| formula | space group | case | functional | remark | result |
|---|---|---|---|---|---|
| Ga₂S₃ analogue of monolayer α-In₂Se₃ | - | at +4% biaxial strain, uniform polarization reversal at fixed lattice, starting with the fourfold metal below and sixfold above, s is the path length over all atoms | r2SCAN+rVV10 | not checked against measurements | energy relative to the start at s = 0.31 Å 5.4 meV per 5-atom cell; energy relative to the start at s = 0.62 Å 15.8 meV per 5-atom cell; energy relative to the start at s = 0.95 Å 22.4 meV per 5-atom cell; energy relative to the start at s = 1.28 Å 20.2 meV per 5-atom cell; energy relative to the start at s = 1.59 Å 14.8 meV per 5-atom cell; energy relative to the start at s = 1.96 Å 11.1 meV per 5-atom cell |
| Pt₂CdZn | P4/mmm, #123 | - | r²SCAN | not checked against measurements | A_FS (sum of spin-up and spin-down) 26.3 Å⁻²; average Fermi velocity 12.2 ×10⁵ m/s; electronic density of states at the Fermi energy, N(E_F) 0.229 states/(eV atom) |
| the reaction RhCp(CO)2* + H* → Rh(CO)2* + CpH* on Rh(111) | - | - | rev-vdW-DF2 | this method missed its lab check; the path may rise further; only an estimate, as no saddle converged | activation energy E_a (reference: reactants adsorbed separately) 0.42 eV |
| HfZrO₄ | Cmmm, #65 | point defect N_O, on the 4g site with 1 Hf + 2 Zr neighbours at a mean 2.10 Å | HSE06 | - | d_min(N–O), q = +5 1.24 Å; Δr(N) from the lattice site, q = +5 1.97 Å; d_min(N–Hf), q = 0 2.14 Å; Δr(N) from the lattice site, q = 0 0.01 Å |
| baddeleyite (ZrO₂) | - | point defect Clᵢ | r²SCAN | - | Q_Bader(Cl), q = +3 0.72 e; Q_Bader(Cl), q = +1 0.07 e; Q_Bader(Cl), q = 0 -0.53 e; Q_Bader(Cl), q = -1 -0.68 e |
| reduced-density amorphous InGaZnO₄ (ρ = 4.75 g cm⁻³) | - | O atom (bonded to 2 In and 1 Ga; 2.95 Å from the defect) at interstitial H (charge -1; as a hydroxyl; nearest metals Zn at 2.4 Å, In at 2.7 Å, In at 2.8 Å, Zn at 2.9 Å and In at 2.9 Å) | LAK on r2SCAN geometries | such values missed their lab check; a learned potential made the glass; metals trap two of the electrons, and in HSE06 such forms are almost never as stable as charge +1; includes a lasting rearrangement of the glass | ¹⁷O quadrupole coupling C_Q (eQV_zz/h) 4.76 MHz |
| gaseous Cu(CNMe) | - | name: (methyl isocyanide)copper | ωB97X-D3(BJ) | - | zero-point vibrational energy (ZPVE) 1.272 eV; lowest vibrational frequency in the harmonic approximation 62 cm^-1; max. harmonic vib. freq. 3179 cm^-1 |
| alpha-quartz SiO2 | P3221 | As on Si's site next to a vacancy of O, in its lowest form at each charge | DD-r2SCAN | not checked against measurements | lowest principal elastic dipole moment at charge -1 and E_F = E_v (positive sign: defect expands the lattice) -3.8 eV; intermediate principal value of the elastic dipole tensor (positive = expansive) for charge state -1, Fermi level at the VBM 0.8 eV; largest elastic dipole eigenvalue at charge -1, Fermi energy at the valence-band maximum (positive if the lattice expands) 6.2 eV |
| adsorption system of SiF₄ on hydroxylated TiO₂(001) (anatase), 4.7 terminal OH nm^-2 | - | coverage 0.78 per nm², intact | r2SCAN+rVV10 | not checked against measurements; distant slab atoms move, so it may depend on the cell's size; the real surface's reconstruction is left out | adsorbate binding energy E_b (more negative = stronger binding) -1.14 eV |
| decomposition of adsorbed Ru(cyclo[C(CHCH₃)CHCHCHCHCH])(1,3-cyclohexadiene) to adsorbed Ru(1,3-cyclohexadiene) and adsorbed cyclo[C(CHCH₃)CHCHCHCHCH] on the (101̄1) surface of ruthenium | - | chd: 1,3-cyclohexadiene | RPBE//rev-vdW-DF2 | this method puts whole depositions too far uphill | surface reaction energy ΔE, each adsorbate in its own cell -0.52 eV |
| IrF₂Cl + Cl⁺ + 2e⁻ channel in the electron ionization of gas-phase IrF₂Cl₂ | - | - | B2GP-PLYP-D3(BJ)//ωB97X-D3(BJ) | not checked against measurements | thermochemical threshold at 0 K 15.42 eV |
| amorphous Al₂O₃ with 7.2 F atoms/nm² | - | O atom (bonded to N, and to Al of the surface) of intact adsorbed N2O, coverage 0.90 per nm² | PBEsol ΔSCF on r2SCAN+rVV10 geometries | its lab check passed, but had no case like this; one small patch, and a learned potential made the glass; the surface is metastable, as it has a lower form | BE(O 1s) relative to E_vac of the surface prior to adsorption (single-line experimental calibration) 542.68 eV; O 1s chemical shift referenced to the substrate's own O 1s line 4.94 eV |
| otherwise H-terminated Si(110) | - | band of the Si-H stretch of SiH bonded to three Si (2 modes per cell) at the reacting site before the step AsH3(g) → AsH2* + H* (at two bonded surface atoms (bare Si and bare Si)), 1.3 nm² cell | rev-vdW-DF2 | - | intensity-weighted mean harmonic frequency 2066 cm^-1 |
| amorphous In-Ga-Zn oxide (In:Ga:Zn = 3:1:1) | - | O vacancy (charge +1; the missing O was bonded to 2 In and 1 Ga; nearest metals In at 1.7 Å, Ga at 2.0 Å, In at 2.3 Å, In at 3.0 Å and In at 3.4 Å) | HSE06 | not checked against measurements; a learned potential made the glass; it may ionize in a larger cell | energy relative to the average of the two neighboring charge states (positive if this form is never stable) 0.84 eV |
| abstraction reaction SiH₃N(CH₃)₂ + OH → SiH₃N(CH₂)(CH₃) + H₂O in the gas phase | - | - | CCSD(T)//ωB97X-D3(BJ) | - | ΔH of reaction at 298 K -111.1 kJ/mol |
| SiH₃⁺ + Ga + 2e⁻ fragmentation channel of gas-phase Ga(SiH₃) under electron ionization | - | - | PBE0-D3(BJ)//ωB97X-D3(BJ) | not checked against measurements | thermochemical threshold at 0 K 10.46 eV |